[r2SCAN+rVV10] α-cristobalite SiO₂(101) slab with a surface concentration of 4.9 F atoms per nm², ligand transfer F* + BF2Cl → Cl* + BF3, which hands Cl to a top Si atom (originally bonded to 3 O and 1 F), surface area of 1.63 nm² per cell: Cl-Si distance at the transition state (a bond that the reaction forms) = 2.31 Å, B-F distance at the transition state (a bond that the reaction forms) = 1.52 Å, B-Cl distance at the transition state (a bond that the reaction breaks) = 1.98 Å, F-Si distance at the transition state (a bond that the reaction breaks) = 1.87 Å, lower bound on the transition state's imaginary frequency = 110 cm-1